DFT results

crystal & symmetry & system & functional & result \\
\hline
Ni$_2$ScLiO$_4$ & P4/nmm & - & PBE+U & a 7.446 angstrom; cell parameter along the c axis 3.128 angstrom \\
Ta$_2$Se$_3$S & - & freestanding sheet & PBE & lowest optical phonon frequency at Γ (imaginary shown as negative) 83.43 1/cm \\
HfSnS4 & Cmmm & +2% biaxial strain in the (001) plane & PET-OMat-S (machine-learned potential) & E(ε) − E(0) 5.783 meV/atom; mean in-plane stress σ$_∥$ (positive = tensile) 1.929 GPa \\
Ni$_2$PAsS$_2$ & P2$_1$ & (001)-plane biaxial strain: +1% & PET-OMat-S (machine-learned potential) & atomic volume 15.0 Å³ per atom \\
K3PCl6 & Fm-3m & - & r2SCAN & average electron effective mass 0.67 mₑ \\
SnZn$_2$SiO$_6$ & R3 & - & MACE-MPA-0 (machine-learned potential) & formation energy from the elements -1.93 eV per atom \\
In$_2$NSb & R3m & -1.5% [11$\bar{2}$0] uniaxial strain & r2SCAN & average strain perpendicular to the loading direction 0.470 % \\
AlInSb$_2$ & R3m & - & PBE0@PBE & calculated bandgap energy 1.38 eV \\